Simulation summary

[HSE06] ditantalum nitride in P-31m, trigonal, (11-20) slab, 10.5 Å thick: density of states within about 0.2 eV of the Fermi energy = 0.407 states/eV per atom
[PBEsol] Be4B in P4/nmm: density of states within about 0.2 eV of the Fermi energy = 0.089 states/eV per atom
[MS0] Ti3MoIr in Cmcm, orthorhombic: density of states within about 0.2 eV of the Fermi energy = 1.006 states/eV per atom
[r²SCAN] TaNb2O6 in P4_2/mnm, tetragonal, (1 0 1) slab, 8.6 Å thick: density of states within about 0.2 eV of the Fermi energy = 0.379 states/eV per atom